Computed values

- PtCuZn (space group I4mm): PBEsol mean atomic volume 13.1 Å^3/atom